{"compound": "RuTi", "space_group": "Pm-3m", "system": "Ca migration by the vacancy mechanism, on Ti's site, paired with a vacancy of Ti", "method": "r2SCAN", "remark": "not checked against measurements; may not be converged with the cell's size", "solute-vacancy binding energy (positive if they attract) [eV]": 0.03}
{"compound": "cubic zirconium nitride (ZrN)", "space_group": "Fm-3m", "system": "vacancy-mediated migration of Mg, on the Zr sublattice, in a pair with one Zr vacancy", "method": "optB86b-vdW on r2SCAN geometries", "remark": "not checked against measurements", "solute-vacancy binding energy (positive if they attract) [eV]": 0.05}